Calculated properties

## alpha-NbO2 in No. 88, Ag_i center
HSE06 results
remark: this charge state isn't settled
shortest Ag–O separation, defect charge +3: 2.14 Å
shortest Ag–O separation, defect charge +1: 2.12 Å
shortest Ag–O separation, defect charge -1: 2.15 Å